Crystal  Case  Theory  Remark  ΔE_seg for the lowest-energy segregation site, bulk Cu interstitial reference (negative = attractive) [eV]
O at the coincidence interface of Cu(111) with two sheets of 2H-MoS2  one solute atom per 1.04 nm², matched at 19:12 surface cells, rotated by 6.6°, MoS2 strained by -0.2% and -0.2%  r2SCAN+rVV10  not checked against measurements; an idealized interface, with no sites tried inside the MoS2  -0.90